r2SCAN run on V3Au2 (space group I4/mmm) finished: permittivity at 633 nm (ε1) = 5.7, permittivity at 633 nm (ε2) = 29